DFT results

AgS (space group Cmcm) / r²SCAN / unscreened free-carrier plasma energy ħω_p 3.08 eV / lowest principal unscreened plasma frequency 0.89 eV / ħω of the lowest plasmon 1.81 eV / optical transparency window width ΔE above the plasmon 0.00 eV / solar absorptance αs (opaque) 63 % / luminous transmittance T_lum for a 10 nm thin film 76 %
tetragonal Ag2LaSr (space group P4/mmm, #123) / r²SCAN / unscreened free-carrier plasma energy ħω_p 4.26 eV / lowest principal unscreened plasma frequency 3.58 eV / ħω of the lowest plasmon 10.50 eV / −ε′/ε″ (633 nm) 0.43 / solar absorptance αs (opaque) 42 % / luminous transmittance T_lum for a 10 nm thin film 46 %
tetragonal As4Cu3La2Pd (space group P-4m2, #115) / r²SCAN / unscreened free-carrier plasma energy ħω_p 4.05 eV / lowest principal unscreened plasma frequency 2.07 eV / ħω of the lowest plasmon 14.69 eV / solar absorptance αs (opaque) 47 % / luminous transmittance T_lum for a 10 nm thin film 23 % / spectral extent of optical hyperbolicity 0.00 eV
cubic HfInV4 (space group F-43m, #216) / r²SCAN / unscreened free-carrier plasma energy ħω_p 3.24 eV / ħω of the lowest plasmon 17.76 eV / −ε′/ε″ (633 nm) 0.10 / solar absorptance αs (opaque) 40 % / luminous transmittance T_lum for a 10 nm thin film 21 % / average interband ε₂ between 800 and 2500 nm 46